Computed values

With SevenNet-l3i5 (machine-learned potential), we obtain for ZrPt5Ag2 in I4/mmm a G_VRH of 50.24 GPa, a VRH Young's modulus of 137.9 GPa, an elastic stiffness constant C11 of 247.6 GPa, an elastic stiffness constant C12 of 170.7 GPa, an elastic stiffness constant C13 of 145.5 GPa and an elastic stiffness constant C33 of 214.2 GPa.
Calculations on the Ba-Ir-Al-Cd compound Ba₂Ir₂Al₇Cd in P2/m, No. 10 with MACE-MPA-0 (machine-learned potential) yield a G_VRH of 22.15 GPa, a VRH Young's modulus of 59.02 GPa, a Poisson's ratio from the Hill-averaged bulk and shear moduli of 0.332, an aggregate compressional wave velocity V_P of 3.858 km s⁻¹, a v_t (polycrystal) of 1.935 km s⁻¹ and a Debye temperature Θ_D from the average sound velocity of 229.0 K.
With r²SCAN, we obtain for Cs₄KCuO₂Te in P4/mmm, No. 123 a G_VRH of 7.36 GPa, a VRH Young's modulus of 19.68 GPa, an elastic stiffness constant C11 of 35.63 GPa, an elastic stiffness constant C12 of 8.46 GPa and an elastic stiffness constant C13 of 13.64 GPa.
With PET-OMat-S (machine-learned potential), we obtain for the Fe-Pd-Ni compound FePdNi₆ in P-6m2, No. 187 a G_VRH of 72.71 GPa, a VRH Young's modulus of 192.3 GPa, an elastic stiffness constant C11 of 291.5 GPa, an elastic stiffness constant C12 of 134.7 GPa, an elastic stiffness constant C13 of 112.7 GPa and an elastic stiffness constant C33 of 321.8 GPa.
Calculations on C₇H₇IO₄ in P-1, No. 2 with rVV10 yield a G_VRH of 4.35 GPa, a VRH Young's modulus of 11.79 GPa and a Poisson's ratio from the Hill-averaged bulk and shear moduli of 0.356.
With MACE-MPA-0 (machine-learned potential), we obtain for the Ta-Pt-Al compound Ta₆PtAl in Pm-3, No. 200 (on the lattice of V6PtAl) a G_VRH of 161.7 GPa, a VRH Young's modulus of 433.6 GPa, an elastic stiffness constant C11 of 781.5 GPa, an elastic stiffness constant C12 of 290.5 GPa, an elastic stiffness constant C44 of 121.5 GPa and a Poisson's ratio from the Hill-averaged bulk and shear moduli of 0.341.
Calculations on the Cs-Hg-Bi compound CsHg₄Bi₃ in P4/mmm, No. 123 with PET-OMat-S (machine-learned potential) yield a G_VRH of 8.50 GPa, a VRH Young's modulus of 23.35 GPa, an elastic stiffness constant C11 of 44.96 GPa, an elastic stiffness constant C12 of 22.04 GPa, an elastic stiffness constant C13 of 25.69 GPa and an elastic stiffness constant C33 of 42.23 GPa.
With GGA-PBEsol, we obtain for wurtzite HgS a G_VRH of 15.40 GPa, a VRH Young's modulus of 42.54 GPa, an elastic stiffness constant C11 of 81.86 GPa, an elastic stiffness constant C12 of 52.77 GPa, an elastic stiffness constant C13 of 43.89 GPa and an elastic stiffness constant C33 of 91.59 GPa.
With SevenNet-l3i5+D3(BJ) (machine-learned potential), we obtain for Sc₂SSe₂ in R3m, No. 160 a G_VRH of 21.24 GPa, a VRH Young's modulus of 55.26 GPa, an elastic stiffness constant C11 of 97.20 GPa, an elastic stiffness constant C12 of 34.76 GPa, an elastic stiffness constant C13 of 24.08 GPa and an elastic stiffness constant C33 of 66.16 GPa.
Calculations on iron cobalt germanide (FeCo₅Ge₂) in I4/mmm, No. 139 with MACE-MPA-0 (machine-learned potential) yield a G_VRH of 37.62 GPa, a VRH Young's modulus of 106.1 GPa, an elastic stiffness constant C11 of 318.0 GPa, an elastic stiffness constant C12 of 87.44 GPa, an elastic stiffness constant C13 of 171.9 GPa and an elastic stiffness constant C33 of 275.2 GPa.
Calculations on scandium indium aluminum nitride (ScInAl₂N₄) in C2/m, No. 12 with r²SCAN yield a G_VRH of 150.9 GPa, a VRH Young's modulus of 371.8 GPa, a Poisson's ratio from the Hill-averaged bulk and shear moduli of 0.232, an aggregate compressional wave velocity V_P of 8.843 km s⁻¹ and a v_t (polycrystal) of 5.228 km s⁻¹.
Calculations on the Ti-Cr-Ir compound TiCrIr₆ in P4/mmm, No. 123 with SevenNet-l3i5 (machine-learned potential) yield a G_VRH of 146.5 GPa, a VRH Young's modulus of 381.5 GPa, an elastic stiffness constant C11 of 544.8 GPa, an elastic stiffness constant C12 of 164.3 GPa, an elastic stiffness constant C13 of 252.9 GPa and an elastic stiffness constant C33 of 461.3 GPa.